[DFT (PBEsol)] wurtzite MgO [P63mc], (11-20) surface, 6.6 Å film: ionisation energy = 5.70 eV; vs measured: MgO (Fm-3m): ionisation energy 6.7 eV (MIES)